According to GGA-PBE, Ta2CrWN4 [Pm] (remark: doubtful: it includes the strain energy of another functional's geometry) has an energy of mixing from TaWN2 and TaCrN2 in the P-6m2 structure of -45.88 meV/atom.